[DFT-r2SCAN] HfZrO4 [Pc], -2% biaxial strain in the (100) plane: CBM effective mass = 1.74 m0
[DFT-PBE] HfZrPt4 [F-43m]: D(E) averaged from about 0.2 eV below to about 0.2 eV above EF = 0.560 states/eV per atom